Calculated properties

According to mBEEF, the (100) surface of SrPdAl3 (space group No. 107) (6.5 Å film) has a work function φ of 3.55 eV.

According to r2SCAN+D3(BJ)-ATM, the (001) surface of V2Al3 (space group No. 213) (11.6 Å film) has a work function φ of 4.24 eV.

According to HISS, the (110) surface of Ir2NiGe4 (space group No. 12) (10.1 Å film) has a work function φ of 4.81 eV.

At the HSE level, the (110) surface of CoCuAl2 (space group No. 225) (4.1 Å film) (remark: doubtful) shows a work function φ of 4.61 eV.

According to GGA-PBEsol, the (10-11) surface of Nb7Ir6 (space group No. 166) (13.4 Å film) has a work function φ of 4.50 eV.

According to r2SCAN+SOC, the (100) surface of LaRhPF (space group No. 129) (7.8 Å film) has a work function φ of 3.51 eV.

According to r2SCAN+rVV10, the (11-20) surface of SrNiAl2 (space group No. 160) (8.4 Å film) has a work function φ of 3.52 eV.

At the AM05 level, a (11-20) film of Zr2Zn2GaAl (about 8 Å thick) shows a work function φ of 3.99 eV.

According to r2SCAN+rVV10, a sheet of V3S2 has a work function φ of 4.36 eV.

According to r2SCAN+rVV10, the (110) surface of VW8 (space group No. 139) (19.9 Å film) has a work function φ of 4.92 eV.

At the HSE06+D3(BJ) level, a sheet of HfZrTaSe6 (space group No. 146) (1 layer) (remark: doubtful) shows a work function φ of 4.98 eV.

At the r²SCAN level, the (10-10) surface of NbCu2 (space group P63/mmc) (8.4 Å film) shows a work function φ of 4.12 eV.

According to r²SCAN, the (001) surface of ZrTi4 (space group No. 87) (8.3 Å film) has a work function φ of 3.95 eV.

At the HISS level, the (10-10) surface of Y2Ir3Ga (space group No. 194) (14.2 Å film) shows a work function φ of 3.39 eV.

According to r²SCAN, the (100) surface of VAu3 (space group No. 129) (6.2 Å film) has a work function φ of 4.72 eV.

At the vdW-DF3-opt2 level, the (11-20) surface of Y3C2 (space group R-3m) (3.6 Å film) shows a work function φ of 2.40 eV.

According to LDA, a (001) film of Sc2NiAl4Si2 (about 9 Å thick (on the ordered crystal's own axes), with Lu for the outermost Sc) has a work function φ of 3.28 eV.

At the HSE level, the (11-20) surface of Nb2CN (space group P3m1) (7.7 Å film) shows a work function φ of 3.58 eV.

At the LDA level, the (100) surface of InPd4Sb3 (space group No. 44) (8.1 Å film) shows a work function φ of 4.74 eV.

At the r²SCAN level, the (10-10) surface of ScPdGa (space group No. 189) (6.3 Å film) shows a work function φ of 3.70 eV.

According to HSEsol, the (100) surface of CuSn2 (space group No. 62) (8.0 Å film) has a work function φ of 4.29 eV.

According to GGA-PBEsol, the (10-10) surface of Ti6PtTe2 (space group No. 189) (6.2 Å film) has a work function φ of 3.77 eV.

According to r2SCAN+SOC, the (110) surface of HfTa3Si2 (space group No. 42) (4.4 Å film) has a work function φ of 4.00 eV.

According to r2SCAN+SOC, the (10-10) surface of CaIrSn (space group P-62m) (6.2 Å film) has a work function φ of 3.11 eV.